First-principles data

[hybrid DFT (HSE06)] Sr4As2O(103) slab (I4/mmm), a half layer of Sr termination above As, from the bulk band edges: ionization potential (IP) = 2.19 eV
[DFT (r2SCAN)] GdFeO3-type BiRhO3(010) slab, a half layer of BiO termination above O, from the bulk band edges: ionization potential (IP) = 4.45 eV
[DFT (r2SCAN)] triclinic CaGe2O5(010) slab, O termination above CaGeO, from the bulk band edges: ionization potential (IP) = 6.97 eV
[DFT (r2SCAN)] cubic PbTiO3 (Pm-3m), (310) surface, ending in half a plane of O over PbTiO, from the bulk band edges: ionization potential (IP) = 5.71 eV [measured: PbTiO3 (P4mm): ionisation energy 6.9 eV (valence band maximum relative to vacuum)]
[hybrid DFT (HSE06)] Ag2ZnSiSe4(110) slab (I-4), a half layer of AgZn termination above Se, from the bulk band edges: ionization potential (IP) = 6.13 eV
[DFT (r2SCAN)] Zn2SnSiAs4(110) slab (I-4), ZnSnAs2 termination above As, from the bulk band edges: ionization potential (IP) = 5.09 eV
[DFT (r2SCAN)] Y2Si2O7(001) slab (P21/m), a half layer of Y termination above O and 2 O, from the bulk band edges: ionization potential (IP) = 5.30 eV
[DFT (r2SCAN)] tetragonal LaOF(101) slab, OF termination above La, from the bulk band edges: ionization potential (IP) = 5.97 eV